Simulation summary

tetragonal Cl5Fr2OTa in I4mm, Te(Cl) defect (site 2 of 2), site fraction 1/20
functional: BEEF-vdW
net spin moment of the cell: 1.002 μB
largest spin moment on one atom: 0.445 μB

KNCO in R3m, Ge substituting for N, 1 in 16
functional: HSE12
net spin moment of the cell: 1 μB
largest spin moment on one atom: 0.258 μB

orthorhombic C2CuN3 in Cmcm, Co(Cu) defect, site fraction 1/8
functional: mBEEF
net spin moment of the cell: 2 μB
largest spin moment on one atom: 1.918 μB

trigonal As5Ga6P in P31m, neutral v(Ga) defect (site 3 of 3), periodic cell with 36 atoms
functional: PBEsol+D3(BJ)
remark: doubtful
net spin moment of the cell: 0.202 μB
largest spin moment on one atom: 0.025 μB

rhombohedral indium gallium zinc oxide InGaZnO4 in R3m, Rh(Ga) defect, site fraction 1/4
functional: r2SCAN+D3(BJ)
net spin moment of the cell: 2 μB
largest spin moment on one atom: 1.256 μB

monoclinic barium titanium oxide BaTiO3 in P2_1/m, Y(Ba) defect, site fraction 1/6
functional: r2SCAN+D3(BJ)-ATM
net spin moment of the cell: 1 μB
largest spin moment on one atom: 0.424 μB

orthorhombic lithium scandium titanium oxide LiScTi2O6 in Pmc2_1, Mg(Li) defect, site fraction 1/4
functional: r2SCAN+rVV10
net spin moment of the cell: 1 μB
largest spin moment on one atom: 0.137 μB

Ba2UMnO6 in Fm-3m, Ta substituting for U, 1 in 4
functional: PBEsol
net spin moment of the cell: 19 μB
largest spin moment on one atom: 3.811 μB